Calculated properties

With DFT-r2SCAN, we obtain for intermetallic CaScAl [P63/mmc] a 3d orbital population per Sc atom (occupied states) of 1.8, an occupied Sc 3d band centre relative to EF of -1.05 eV, a 3p orbital population per Al atom (occupied states) of 3.2 and an occupied Al 3p band centre relative to EF of -1.35 eV. Calculations on intermetallic Lu6Zn23 [Fm-3m] with DFT-r2SCAN yield a 5d orbital population per Lu atom (occupied states) of 2.9, an occupied Lu 5d band centre relative to EF of -2.26 eV, a 4f orbital population per Lu atom (occupied states) of 14, an occupied Lu 4f band centre relative to EF of -5.14 eV, a 3d orbital population per Zn atom (occupied states) of 10 and an occupied Zn 3d band centre relative to EF of -7.76 eV. With DFT-r2SCAN, we obtain for Yb3Ge5 (ytterbium germanide) [P-62m] a 5d orbital population per Yb atom (occupied states) of 1.9, an occupied Yb 5d band centre relative to EF of -3.81 eV, a 4f orbital population per Yb atom (occupied states) of 13.7, an occupied Yb 4f band centre relative to EF of -0.33 eV, a 4s orbital population per Ge atom (occupied states) of 1.3 and an occupied Ge 4s band centre relative to EF of -8.39 eV. Calculations on intermetallic Mg2Ga7 [P-31m] with DFT-r2SCAN yield a 4s orbital population per Ga atom (occupied states) of 1.3, an occupied Ga 4s band centre relative to EF of -5.73 eV, a 4p orbital population per Ga atom (occupied states) of 2.1 and an occupied Ga 4p band centre relative to EF of -3.78 eV. Calculations on BaCeO3 [Pnma] with DFT-r2SCAN yield a 2p orbital population per O atom (occupied states) of 4.9 and a centroid of the occupied O 2p PDOS (E_VBM = 0) of -1.35 eV. Calculations on C7H6N4O2 [P21/c] with r²SCAN+rVV10 yield a 2p orbital population per N atom (occupied states) of 3.4 and a centroid of the occupied N 2p PDOS (E_VBM = 0) of -4.67 eV. Calculations on Ru2Rh [Cmcm] with DFT-r2SCAN yield a 4d orbital population per Ru atom (occupied states) of 7.1, an occupied Ru 4d band centre relative to EF of -3.36 eV, a 4d orbital population per Rh atom (occupied states) of 8.1 and an occupied Rh 4d band centre relative to EF of -3.42 eV. Calculations on intermetallic MnRh2Ir5 [I4/mmm] with DFT-r2SCAN yield a 3d orbital population per Mn atom (occupied states) of 5.6, an occupied Mn 3d band centre relative to EF of -3.07 eV, a 4d orbital population per Rh atom (occupied states) of 8.1, an occupied Rh 4d band centre relative to EF of -3.35 eV, a 5d orbital population per Ir atom (occupied states) of 7.9 and an occupied Ir 5d band centre relative to EF of -3.68 eV.